compound  symmetry  method  DOS at E_F [per eV per atom]
CuPY2  Amm2  DFT (r2SCAN)  0.49
Ga2NiSr2  C2/m  DFT (r2SCAN)  0.65
Mg2Y3Zr2  Cmmm  DFT (r2SCAN)  0.72
TiNiAl  Amm2  DFT (r2SCAN)  0.65
In2Mg3Sr  C2/m  DFT (r2SCAN)  0.37
BiWO4  Cmcm  r2SCAN+U  0.082
Ge3La2Mg  Pnma  DFT (r2SCAN)  0.11
Ba2BiMg4Sn3  P-4m2  DFT (r2SCAN)  0.16